With rev-vdW-DF2, we obtain for the dissociation of adsorbed SiHCH₂CHCH₂ into adsorbed SiCH₂CHCH₂ and H on the Ni/Si-terminated NiSi(111) surface (remark: this method missed its lab check; the surface itself rearranges; the saddle is mainly another motion than the bond's breaking) a reaction barrier measured from the adsorbed reactant of 0.76 eV.

With optB88-vdW//rev-vdW-DF2, we obtain for the reaction CH3C* → CH2C* + H* on Ir(111) (remark: the same calculation in rev-vdW-DF2 missed its lab check) a reaction barrier measured from the adsorbed reactant of 1.02 eV.

Calculations on the decomposition of the BO adsorbate to B and O adatoms on aluminum-terminated RuAl(100) with RPBE//rev-vdW-DF2 yield a reaction barrier measured from the adsorbed reactant of 1.94 eV.

With optB88-vdW//rev-vdW-DF2, we obtain for the elementary step CCCCC* + * → CCCC* + C* on Ru(10-15) (remark: the same calculation in rev-vdW-DF2 missed its lab check) a reaction barrier measured from the adsorbed reactant of 1.10 eV.

Calculations on the dissociation of Mo(C₆H₆)₂* into Mo(C₆H₆)* and C₆H₆* on the Mo(110) surface precovered with C₆H₆ at 1.1 nm⁻² (supercell area of 1.75 nm²) with rev-vdW-DF2 (remark: this method missed its lab check on clean surfaces' barriers; the barrier may be too high, as the path starts above the reactants' lowest state; a lower path, on which other bonds change too, may exist; the path may rise further; only an estimate, as no saddle converged) yield a reaction barrier measured from the adsorbed reactant of 1.54 eV.

With optB88-vdW//rev-vdW-DF2, we obtain for the reaction HCN* → CN* + H* on Si-terminated NiSi2(111) (remark: the same calculation in rev-vdW-DF2 missed its lab check) a reaction barrier measured from the adsorbed reactant of 0.82 eV and an energy of the activated complex relative to the reactant in the gas phase of -0.04 eV.

Calculations on the reaction Al(CH3CH(CH2)CH3)(acac)* → Al(CH3CH(CH2)CH3)* + acac* on Al/Ni-terminated NiAl(110) (acac: acetylacetonate) with r2SCAN+rVV10//rev-vdW-DF2 (remark: the same calculation in rev-vdW-DF2 missed its lab check; DFT didn't follow the whole path) yield a reaction barrier measured from the adsorbed reactant of 1.11 eV.

With rev-vdW-DF2, we obtain for the reaction ZnF2* → ZnF* + F* on Rh(111) (remark: this method missed its lab check) a reaction barrier measured from the adsorbed reactant of 0.14 eV and an energy of the activated complex relative to the reactant in the gas phase of -1.16 eV.

With r2SCAN+rVV10//rev-vdW-DF2, we obtain for *SiI₂CH₃ → *CH₃ + *SiI₂ on the Si-terminated (112) facet of tetragonal-phase MoSi₂ (remark: the same calculation in rev-vdW-DF2 missed its lab check; only an estimate, as no saddle converged) a reaction barrier measured from the adsorbed reactant of 1.13 eV.

With r2SCAN+rVV10//rev-vdW-DF2, we obtain for the reaction CH2CHCH2* → CH2CCH2* + H* on Ni-terminated δ-Ni2Si(100) (axes b < a < c) (remark: the same calculation in rev-vdW-DF2 missed its lab check) a reaction barrier measured from the adsorbed reactant of 1.16 eV.

Calculations on H elimination from the CH₃CH(CH₂)CH₃ ligand of Ta(CH₃CH(CH₂)CH₃)Cl₄* to give Ta(CH₃C(CH₂)CH₃)Cl₄* and H* on Al-terminated Al₃Ta(110) with rev-vdW-DF2 (remark: this method missed its lab check; the barrier may be too low, as DFT didn't follow the whole path) yield a reaction barrier measured from the adsorbed reactant of 0.75 eV.

With r2SCAN+rVV10//rev-vdW-DF2, we obtain for dissociation of adsorbed CH into adsorbed C and H atoms on the Co/Si-terminated CoSi₂(110) surface (remark: the same calculation in rev-vdW-DF2 missed its lab check) a reaction barrier measured from the adsorbed reactant of 1.88 eV.

Calculations on surface decomposition of CH₃NH* to CH₃N* + H* on the Al termination of θ-CuAl₂(001) with rev-vdW-DF2 (remark: this method missed its lab check) yield a reaction barrier measured from the adsorbed reactant of 1.15 eV.

With RPBE//rev-vdW-DF2, we obtain for the reaction SiClOC(CH3)(CHC(CH3)(O))* → acac* + SiCl* on Si-terminated MnP-type RhSi(011) (axes b < a < c) (acac: acetylacetonate) a reaction barrier measured from the adsorbed reactant of 1.10 eV.

Calculations on decomposition of adsorbed CH₃C to adsorbed CH₃ and adsorbed atomic carbon on Al-terminated Al₃Ti(110) with r2SCAN+rVV10//rev-vdW-DF2 (remark: the same calculation in rev-vdW-DF2 missed its lab check) yield a reaction barrier measured from the adsorbed reactant of 1.83 eV.

With r2SCAN+rVV10//rev-vdW-DF2, we obtain for the elementary step CH₃OH* + * → CH₃O* + H* on Co(0001) (remark: the same calculation in rev-vdW-DF2 missed its lab check) a reaction barrier measured from the adsorbed reactant of 0.79 eV and an energy of the activated complex relative to the reactant in the gas phase of 0.09 eV.